- orthorhombic GeO4Ti (space group #65): GW (G0W0@PBEsol) calculated Eg (direct) 2.956 eV